Within HSE06//r2SCAN+rVV10, the reaction OH(surface) + 1/2 Cl2(g) → Cl(surface) + 1/2 O2(g) + 1/2 H2(g) on GaN(10-10), with one OH on each top Ga and one H on each top N, after replacing 2.0 OH per nm² by Cl (0.99 nm² cell) (remark: not checked against measurements) is found to have a ΔEr averaged over coverage from 0 to this value of 1.11 eV.
The removal of one surface atom as NH3(g) on clean NbN(100) surface after uptake of 5.2 H atoms/nm² (0.78 nm² cell) was studied in rev-vdW-DF2//r2SCAN+rVV10 (remark: not checked against measurements; a rebuilt layer, which a real surface needn't reach; an upper bound), where its removal energy at the easiest site found, with any ligands taken from the surface equals 1.45 eV.
Within optB88-vdW on rev-vdW-DF2 geometries, an ordered monolayer of the alcohol C4H10O (R-OH → RO* + H*, R = butyl, H* on a surface anion) on bare MgO(100) surface (3.25 molecules per nm², 2 per cell) (remark: not checked against measurements; protons moved, so the layer isn't quite the equation's product) is found to have a grafting energy per molecule from the vapour onto the ungrafted surface (favourable when negative) of -1.23 eV.
Within RPBE at r2SCAN's lattice, P on the Si site complexed with a vacant O site in zircon-type HfO4Si (charge -3, C1 symmetry, local vibrational mode: the only one, mainly a stretch of O-P, in a phonon gap) (remark: its lab check passed, but had no case like this; may lie within the host's longitudinal optical band) is found to have a harmonic wavenumber of 695 cm-1.
An O atom (of a hydroxyl; neighbours Zn at 1.98 Å (which has 5 O), Ga at 2.11 Å (5 O), Ga at 2.18 Å (5 O); H at 0.969 Å; 0.97 Å from the defect) at interstitial H (charge +1; as a hydroxyl; nearest metals Ga at 2.4 Å, Zn at 2.4 Å, Ga at 2.6 Å, Ga at 3.1 Å and Ga at 3.2 Å) in a-GaZnO (Ga:Zn = 5:1) (1 eV broadening, energy scale calibrated to ZnO's measured peak) was studied in LAK with a full core hole on r2SCAN geometries (remark: not checked against measurements; a learned potential made the glass), where its σ_peak (O K-edge absorption, 1st of 2 peaks) equals 1.56 Mb and its absolute height of the 2nd of 2 peaks in the oxygen K-edge absorption spectrum equals 0.85 Mb.
Within HSE06 hybrid DFT, Al on the La site complexed with Y on the La site in hexagonal La2O3 (space group P-3m1) (charge -1, spin 1/2, about Cs symmetry, nucleus: Al with 4 O at 1.78 to 1.82 Å, 1 Y at 3.19 Å and 2 La at 3.24 Å, part of the defect, 3.19 Å from the atom with the most spin) (remark: the isotropic part lacks core polarization) is found to have a smallest-magnitude principal component of A(²⁷Al) of 16.3 MHz, a principal ²⁷Al hyperfine coupling of second-largest magnitude of 16.5 MHz and a principal ²⁷Al hyperfine coupling of largest magnitude of 17.7 MHz.
H_i in a-In-Sn-Zn-O (In:Sn:Zn = 1:1:1) (Fermi level at the conduction band minimum, against ½H2) was studied in r2SCAN meta-GGA (remark: a learned potential made the glass; not checked against measurements), where its site-to-site standard deviation of the formation energy in charge state +1 equals 0.18 eV and its formation energy standard deviation across sites (charge -1, -1 state restricted to the hydride) equals 0.52 eV.
The reaction O-H* + O-As(NMe2)2* → (O)2As(NMe2)* + HNMe2 (later ligand exchange; following O-H* + As(NMe2)3 → O-As(NMe2)2* + HNMe2; the grafted As is bonded to one O of the surface) on SiO2 (amorphous, OH coverage 4.1 nm⁻²) (1.45 nm² cell) was studied in r2SCAN+rVV10 (remark: one patch of a glass that a learned potential made), where its zero-point contribution to the reaction energy, products at infinite separation equals -0.03 eV.
the hydrolytic cleavage of the Si-O bond in aqueous Si(CH3)3-OH (a cluster representing a low-k OSG dielectric) (3 further explicit waters, in pure water, direct path with no adduct) was studied in PBE0-D3(BJ)/SMD//B3LYP-D4 (remark: this method missed its lab check), where its reactant-complex free energy at 25 °C, referenced to the free reactants equals 12.8 kJ/mol, its ΔGTS vs. isolated reactants (Si–O formation + Si–O scission + 4 H transfers, T = 25 °C) equals 153.4 kJ/mol and its relative Gibbs energy of the post-reaction complex (25 °C, separated reactants as zero) equals 11.1 kJ/mol.
Be on the Mg site in MgZn7Se8 (magnesium zinc selenide) (space group F-43m) (an ordered alloy, with the pure elements as reservoirs) was studied in HSE06 hybrid DFT (remark: not checked against measurements), where its formation energy with the Fermi level at midgap equals 0.88 eV, its favoured charge state with the Fermi energy at the middle of the band gap equals 0.00 e and its E_f(q = 0, EF = E_VBM) equals 0.88 eV.
Within GGA-PBEsol, Pd randomly substituted for Cu in Cu (space group Fm-3m) (5.8 per 100 lattice sites) is found to have an electronic density of states at the Fermi energy, N(EF) of 0.30 states/(eV atom).
The band of the symmetric C-H stretch of CH3 bonded to Zn (one mode per cell) at the reacting site after the step Zn(CH3)2(g) + H* → ZnCH3* + CH4(g) (at a surface P atom; with one H on each dimer) on H/In0.5Ga0.5P(001)-2×2 (1.3 nm² cell) was studied in GGA-PBEsol (remark: not checked against measurements; the product may have lower forms; rough, from few k-points), where its total in-plane IR intensity per cell (both components added) equals 1.0 km/mol.
Within r2SCAN meta-GGA, the H-decorated V_N near the interface between Si3N4 and the polar GaN surfaces (3.9 Å into the GaN from interface 1, the Ga face, (0001), of GaN against Si3N4) (remark: one site in one model; the passivant doesn't stay bonded at the defect; not checked against measurements) is found to have a reaction energy ΔE of passivation by atom exchange with H2 molecules, for a Fermi level in the middle of the GaN band gap (ΔE < 0 if exothermic) of 0.24 eV.
Within r2SCAN meta-GGA, Ge on Zr's site next to N on O's site in monoclinic ZrO2 (space group P21/c) (charge +1, at a 3-fold site of O, C1 symmetry) is found to have a N-O bond distance at the defect site of 1.489 Å and a total magnetic moment (spin contribution) of 0 Bohr magnetons.
Within rev-vdW-DF2//r2SCAN+rVV10, the reaction 1/2 Br2(g) → Br(surface) on silver (111) surface, bare before adsorption, with 3.5 × 10¹⁴ Br atoms/cm² adsorbed (0.86 nm² cell) (remark: r2SCAN+rVV10 missed its lab check) is found to have a ΔEr averaged over coverage from 0 to this value of -1.62 eV and a mean energy of reaction for raising the coverage from 1.2 per nm² to this value of -1.64 eV.
P on Si's site with added H near the interface of SiO2 on Si(001) (model 3) (7.7 Å into the Si from interface 1) was studied in r2SCAN meta-GGA (remark: one site in one model; not checked against measurements), where its energy released on binding a free H atom, with the defect in charge state +1 both before and after equals 0.84 eV.